First-principles data

SiCl$_{2}$ on the 2×1 reconstructed Si(100) surface terminated by one H per dimer atom, coverage 0.85 per nm², reacted: its Si on 2 Si, inserted into a surface bond, and in the surface 1 Si-Si bond opened by RPBE-D3//r2SCAN+rVV10 (remark: not checked against measurements; other products may be lower) -> reactive adsorption energy from the gas (negative if exothermic) -0.60 eV